Rb2LiNbSe4 (space group Fddd) by r2SCAN+rVV10 => mh* (∥ a) 1.1 m_0, mh* along c 1.4 m_0, hole effective mass along the b axis 3.9 m_0
Y3Mg3ZnGa2 (space group P-62m) by r²SCAN => distance between the nearest magnesium and gallium atoms 2.82 angstrom, distance between the nearest magnesium and zinc atoms 2.82 angstrom, distance between the nearest yttrium and gallium atoms 3.09 angstrom
Sc6O5 (space group C2/m) by r²SCAN => real part of the relative permittivity at 633 nm -12, imaginary part of the dielectric constant at a wavelength of 633 nm 7.8
Y3FeGa3Sn2 (space group P-62m) by r²SCAN => formation energy from the elements -0.6 eV atom⁻¹
Rh2SnAs (space group Pmn21) by r²SCAN => Rh 4d electron count per atom (filled states) 8.4, centre of gravity of the occupied Rh 4d states with respect to the Fermi energy -2.79 eV, Sn 5s electron count per atom (filled states) 1.4, centre of gravity of the occupied Sn 5s states with respect to the Fermi energy -7.95 eV, Sn 5p electron count per atom (filled states) 2.5, centre of gravity of the occupied Sn 5p states with respect to the Fermi energy -3.64 eV
Ba2RhAuN (space group P4/mmm) by r2SCAN+rVV10 => N-site Vzz -3.91 ×10²¹ V/m², EFG asymmetry (N) 0.00, N quadrupolar coupling constant CQ (absolute value) 1.93 MHz, highest N NQR frequency 1.45 MHz
GaIrS (space group Pmn21) by r²SCAN => formation energy from the elements -0.5 eV atom⁻¹
HoRhIn5 (space group P4/mmm) by r²SCAN => imaginary part of the interband dielectric function at 3 eV 13, imaginary part of the interband dielectric function at 5 eV 6.6